Simulation summary

| compound | case | method | remark | C_Q (e²qQ/h) of ⁶⁷Zn [MHz] | quadrupole asymmetry parameter η |
|---|---|---|---|---|---|
| amorphous-phase InGaZnO4 | Zn atom (bonded to 4 O; 3.98 Å from the defect) at interstitial H (charge -1; as H on metal; nearest metals Ga at 1.7 Å, Zn at 1.7 Å, Zn at 2.8 Å, Ga at 3.1 Å and Zn at 3.2 Å) | r2SCAN | such values missed their lab check; a learned potential made the glass; usually not the lowest form at this charge | -17.4 | 0.50 |